| compound | space group | method | remark | formation enthalpy [eV/atom] |
|---|---|---|---|---|
| TaV6Sn6 | P6/mmm | DFT-PBE | - | -0.04 |
| BaPbHf2O6 | Cm | MACE-MPA-0+D3(BJ) (machine-learned potential) | - | -3.20 |
| Ca2TiZrO6 | P4/mmm | DFT (LDA) | doubtful: it includes the strain energy of another functional's geometry | -3.44 |
| CoFeF4 | Cmmm | DFT-PBE | - | -1.80 |